{"formula": "Ga4SnSb2Se", "sg": "I-4", "case": "start: r²SCAN, carriers: electrons", "xc": "G₀W₀@r2SCAN", "electron effective mass m* from single-shot GW along the axis of smallest mass [m_0]": 0.04, "G₀W₀ conduction-band effective mass in the heavy-mass direction [m_0]": 0.07, "assured electron density-of-states effective mass (G0W0) [m_0]": 0.04, "electron Fermi-surface complexity factor from one-shot GW": 0.8, "assured electron complexity factor (G0W0)": 0.8}
{"formula": "ZrBaN2", "sg": "P4/nmm", "case": "start: r²SCAN, carriers: electrons", "xc": "G₀W₀@r2SCAN", "electron effective mass m* from single-shot GW along the axis of smallest mass [m_0]": 0.22, "assured electron density-of-states effective mass (G0W0) [m_0]": 0.59, "electron Fermi-surface complexity factor from one-shot GW": 2.8, "assured electron complexity factor (G0W0)": 2.3}
{"formula": "ordered CdSe0.2S0.8", "sg": "P2_1", "case": "start: r²SCAN, carriers: electrons", "xc": "G₀W₀@r2SCAN", "electron effective mass m* from single-shot GW along the axis of smallest mass [m_0]": 0.15, "G₀W₀ conduction-band effective mass in the heavy-mass direction [m_0]": 0.16, "assured electron density-of-states effective mass (G0W0) [m_0]": 0.15, "electron Fermi-surface complexity factor from one-shot GW": 1, "assured electron complexity factor (G0W0)": 1}